First-principles data

An O atom (bonded to 1 In, 1 Ga and 1 Zn; 3.63 Å from the defect) at an O vacancy holding one H (charge -1; as H on metal; the missing O was bonded to 1 In, 1 Ga and 2 Zn; nearest metals Zn at 1.9 Å, Ga at 1.9 Å, In at 2.3 Å, Zn at 2.4 Å and Ga at 3.5 Å) in low-density amorphous InGaZnO<sub>4</sub> (5.53 g/cm³) was studied in LAK on r2SCAN geometries (remark: such values missed their lab check; a learned potential made the glass; it may ionize in a larger cell; metals trap two of the electrons, and in HSE06 such forms are almost never as stable as charge +1), where its ¹⁷O QCC (C_Q) equals 3.78 MHz.